First-principles data

We ran vdW-DF on AuAg<sub>8</sub>(100) in I4/mmm, no. 139 (12.9 Å thin film) and found that its vacuum work function is 4.05 eV.

We ran DFT (r2SCAN) on TlF<sub>3</sub>(010) in Pnma, no. 62 (3.5 Å thin film) and found that its ionization energy is 10.11 eV.

We ran vdW-DF2 on Cr<sub>2</sub>MnZnF<sub>8</sub> in C2/m, no. 12 (remark: not the ground state) and found that its maximum spin magnetic moment on a single atom is 4.558 Bohr magnetons.

We ran DFT (r2SCAN) on CoAg2Ni6Cu6 in Fmm2 and found that its formation energy is 0.13 eV/atom.